formula, system, functional, remark, "E(+1/0) − Ev, m-HfO2 [eV]"
an O vacancy with added 2 H near the interface of monoclinic HfO2(001) on amorphous SiO2, 0.2 Å into the monoclinic HfO2 from interface 1, r2SCAN, one site in one model; a metastable level in HSE06; includes a wider rearrangement of the stack; the same calculation in HSE06 missed its lab check, 1.68